First-principles data

formula  symmetry  method  result
SnZnAuZr  Pmmm  MS1  density of states within about 0.2 eV of the Fermi energy 0.355 states/eV per atom; average electron speed at the Fermi level 6.459 10⁵ m/s
NiRhCa  Imma  HSE06  density of states within about 0.2 eV of the Fermi energy 0.497 states/eV per atom